First-principles data

r2SCAN run on V4Co5Sb5 (I-4) finished: vibrational Helmholtz free energy at 50 K = 39 meV/atom, vibrational Helmholtz free energy at 100 K = 37 meV/atom, vibrational Helmholtz free energy at 200 K = 23 meV/atom, vibrational Helmholtz free energy at 298 K = -1 meV/atom, vibrational Helmholtz free energy at 600 K = -116 meV/atom, vibrational Helmholtz free energy at 1000 K = -328 meV/atom
r2SCAN run on ScBe₅ (P6/mmm) finished: vibrational Helmholtz free energy at 50 K = 83 meV/atom, vibrational Helmholtz free energy at 100 K = 83 meV/atom, vibrational Helmholtz free energy at 200 K = 79 meV/atom, vibrational Helmholtz free energy at 298 K = 69 meV/atom, vibrational Helmholtz free energy at 600 K = 8 meV/atom, vibrational Helmholtz free energy at 1000 K = -128 meV/atom
r2SCAN run on Na₂PdF₄ (P2₁/c) finished: vibrational Helmholtz free energy at 50 K = 46 meV/atom, vibrational Helmholtz free energy at 100 K = 43 meV/atom, vibrational Helmholtz free energy at 200 K = 29 meV/atom, vibrational Helmholtz free energy at 298 K = 6 meV/atom, vibrational Helmholtz free energy at 600 K = -105 meV/atom, vibrational Helmholtz free energy at 1000 K = -310 meV/atom
r2SCAN+rVV10 run on PBr5 (Pbcm) finished: vibrational Helmholtz free energy at 50 K = 26 meV/atom, vibrational Helmholtz free energy at 100 K = 18 meV/atom, vibrational Helmholtz free energy at 200 K = -11 meV/atom, vibrational Helmholtz free energy at 298 K = -51 meV/atom, vibrational Helmholtz free energy at 600 K = -215 meV/atom, vibrational Helmholtz free energy at 1000 K = -492 meV/atom
r2SCAN run on ScRhSi (Pnma) finished: vibrational Helmholtz free energy at 50 K = 42 meV/atom, vibrational Helmholtz free energy at 100 K = 40 meV/atom, vibrational Helmholtz free energy at 200 K = 27 meV/atom, vibrational Helmholtz free energy at 298 K = 4 meV/atom, vibrational Helmholtz free energy at 600 K = -106 meV/atom, vibrational Helmholtz free energy at 1000 K = -312 meV/atom
r2SCAN run on CaZnOSe (P63mc) finished: vibrational Helmholtz free energy at 50 K = 40 meV/atom, vibrational Helmholtz free energy at 100 K = 37 meV/atom, vibrational Helmholtz free energy at 200 K = 21 meV/atom, vibrational Helmholtz free energy at 298 K = -5 meV/atom, vibrational Helmholtz free energy at 600 K = -125 meV/atom, vibrational Helmholtz free energy at 1000 K = -343 meV/atom
r2SCAN run on Y₂SiO₅ (Pnma) finished: vibrational Helmholtz free energy at 50 K = 75 meV/atom, vibrational Helmholtz free energy at 100 K = 73 meV/atom, vibrational Helmholtz free energy at 200 K = 66 meV/atom, vibrational Helmholtz free energy at 298 K = 52 meV/atom, vibrational Helmholtz free energy at 600 K = -27 meV/atom, vibrational Helmholtz free energy at 1000 K = -185 meV/atom
r2SCAN run on La(CN₂)F (Cmcm) finished: vibrational Helmholtz free energy at 50 K = 88 meV/atom, vibrational Helmholtz free energy at 100 K = 87 meV/atom, vibrational Helmholtz free energy at 200 K = 76 meV/atom, vibrational Helmholtz free energy at 298 K = 58 meV/atom, vibrational Helmholtz free energy at 600 K = -31 meV/atom, vibrational Helmholtz free energy at 1000 K = -201 meV/atom